Computed values

Task: estimate the DFT-LDA result for a neutral Ga vacancy defect (site 1 of 3) in Ga4Ir3PdY2 in P-4m2 (30-atom supercell, referenced to the pure elements) (remark: doubtful: it includes the strain energy of another functional's geometry).
Answer: formation energy E_f 1.8 eV

Q: What does DFT (PBEsol) give for NaPSe3 in P-1?
A: The formation enthalpy is -0.4 eV per atom.

Q: What does DFT-LDA give for a (001) slab of Ir2V in I41/amd (film 17.3 angstroms in thickness) (remark: doubtful)?
A: The E_vac − EF is 5.4 eV.

Task: estimate the MACE-MPA-0 (machine-learned potential) result for Al3Ga9Mn4 in P2/m.
Answer: average volume per atom 17 Å3/atom

Q: What does optB88-vdW give for BaCaPt3Cu in R3m?
A: The theoretical bandgap energy is 0.0 eV.

Q: What does DFT-LDA give for a free-standing 2D crystal of Ga2MnS4 in R3m (2 monolayers)?
A: The DOS near EF (about ±0.2 eV) is 0.339 states/eV per atom, the spin polarization near EF is -1.18 % and the largest atomic spin magnetic moment is 3.959 μB.

Task: estimate the rev-vdW-DF2 result for Si4SeS in P-1 (remark: doubtful: it relaxed to a cell whose proportions differ from the given one's by over 8%).
Answer: GH 27.01 GPa, Hill Young's modulus EH 65.65 GPa, highest phonon frequency at q = 0 for the cell used in the calculation 528.8 cm-1, excess enthalpy over a mechanical mixture of Cmcm Si2Se and Cmcm Si2S -1.699 meV per atom and Poisson's ratio (Voigt–Reuss–Hill average) 0.215

Q: What does hybrid DFT (HSE06) give for Tl2Pb2Se3 in P-1 (remark: doubtful)?
A: The theoretical largest spacing between adjacent energy levels near the Fermi level is 0.840 eV and the theoretical HOMO-LUMO gap is 0.840 eV.